DFT results

When O_i point defect near the interface of a-HfO2 on a-InGaZnO4 (4.5 Å inside a-InGaZnO4 from interface 2, coordinated by 2 O (q = +2) or by 1 In and 2 Zn (q = -2)) is calculated with TASK (remark: one site in one model; the glass itself may hold the carrier; not converged with the cell's size; the same calculation in HSE06 missed its lab check), the (+1/0) charge transition level above the a-InGaZnO4 VBM is 0.63 eV.

When V_O + S near the interface of a-SiO2 on a-InGaZnO4 (3.3 Å deep in a-InGaZnO4, measured from interface 1) is calculated with HISS (remark: one site in one model; one charge is only metastable; the glass itself may hold the carrier; the passivant doesn't stay bonded at the defect; includes a wider rearrangement of the stack; an unsure charge correction; the same calculation in HSE06 missed its lab check), the (+6/+5) charge transition level above the a-InGaZnO4 VBM is 4.30 eV.

We ran r²SCAN on substitutional N on an O site with added F near the amorphous Al2O3/amorphous InGaZnO4 interface (2.5 Å deep in a-InGaZnO4, measured from interface 1) (remark: one site in one model; the glass itself may hold the carrier; includes a wider rearrangement of the stack; an unsure charge correction; the same calculation in HSE06 missed its lab check) and found that its (+4/-2) charge transition level above the a-InGaZnO4 VBM is 1.18 eV.